Calculations on the first activated complex formed as NH$_3$ splits the silicon–germanium bond of Si(GeH$_3$)(OH)$_2$-GeH$_3$ (a cluster mimicking SiGe) in aqueous solution (3 further explicit waters, etchant at 1 mol/L, associative path; at this point: Si-N forms) with B3LYP-D4/C-PCM yield a Si–Ge(leaving group) distance of 2.397 angstrom, an imaginary frequency magnitude of 65 cm^-1, a length of the forming Si–N bond of 2.413 angstrom and a bond angle between the attacking and departing groups of 81 °.
With ωB97M-V//ωB97X-D3(BJ), we obtain for the dissociative attachment of a free electron to SnCl$_3$I (gas phase, products SnCl$_2$I⁻ and Cl) (remark: not checked against measurements) a reaction threshold energy from thermochemistry at 0 K of -0.52 eV.
Calculations on a complex of a tungsten-site vacancy and a tungsten-site vacancy in 2H-WS$_2$ (polytype 2H, measured unit-cell dimensions, charge q = 0) with r2SCAN yield a net atomic charge from Bader analysis for one S atom 4.1 Å from the center of the defect of -0.57 e, a net atomic charge from Bader analysis for one W atom 4.5 Å from the center of the defect of 1.44 e, a net atomic charge from Bader analysis for one W atom 4.6 Å from the center of the defect of 1.48 e and a net atomic charge from Bader analysis for one W atom 5.0 Å from the center of the defect of 1.47 e.
Calculations on the Σ13(510) symmetric tilt grain boundary with a [001] tilt axis in bcc Mo with RPBE (remark: the same calculation in r2SCAN missed its lab check) yield a grain boundary energy of 1.745 J/m².
Calculations on the gas-phase ligand exchange MoOF4 + SiH3N(CH3)2 → MoO(N(CH3)2)F3 + SiH3F with transition-state theory with Eckart tunneling on r2SCAN-D4//ωB97X-D3(BJ) (ωB97X-V for some structures) (remark: not checked against measurements; overstated, as the saddle lies below the reactants) yield a log10 of the bimolecular rate constant in cm³/(molecule·s) at 100 °C (high-pressure limit) of -13.8, a log10 of the bimolecular rate constant in cm³/(molecule·s) at 200 °C (high-pressure limit) of -14.3, a log10 of the bimolecular rate constant in cm³/(molecule·s) at 300 °C (high-pressure limit) of -14.5 and a log10 of the bimolecular rate constant in cm³/(molecule·s) at 400 °C (high-pressure limit) of -14.6.
With PBE0-D3(BJ)//ωB97X-D3(BJ), we obtain for the gas-phase dissociative electron attachment e⁻ + GeH2Et → GeH2 + C2H5⁻ (remark: not checked against measurements) a reaction threshold energy from thermochemistry at 0 K of 2.44 eV.
With PBEsol at r2SCAN's lattice, we obtain for a complex of phosphorus on the silicon site and tin on the silicon site in α-quartz SiO$_2$ in P3$_2$21, no. 154 (charge state +1, C1 symmetry) an interatomic distance d_P–O from the defect P, averaged over 4 adjacent O atoms of 1.544 angstrom.
With HSE06 on r2SCAN+rVV10 geometries, we obtain for the α-PbO$_2$ phase of TiO$_2$ with 4 hafnium in place of titanium per 8 formula units (quasi-random site occupation (one cell), zero-stress geometry) (remark: the same calculation in r2SCAN+rVV10 missed its lab check; these methods wrongly put other TiO2 phases below rutile; the α-PbO2-type cell's phonons weren't tested) a total energy with respect to the rutile phase of -41.2 meV per formula unit.